DFT results

DFT (r2SCAN) gives a substitutional germanium impurity at the carbon site (Ge_C) in 4H-SiC in P63mc (on the 2b site with 4 Si neighbours at a mean 1.88 Å) a d_NN(Ge–Si) at q = +1 of 2.15 angstrom, a Ge dopant offset from the lattice site at q = +1 of 0.03 angstrom, a d_NN(Ge–Si) at q = 0 of 2.15 angstrom and a Ge dopant offset from the lattice site at q = 0 of 0.00 angstrom.